First-principles data

Within DD-PBE0 on HSE06 geometries, the (Si_Al + V_N) complex in wurtzite AlN in P63mc (charge +1, spin 1/2, about Cs symmetry, nucleus: Al with 4 N at 1.88 to 1.90 Å, 6.3 Å from the atom with the most spin, mean of 2 alike) is found to have a ²⁷Al quadrupolar coupling constant of 1.55 MHz and a ∫(ρ↑ − ρ↓) dV over the atom's Voronoi cell of 0.005 electrons.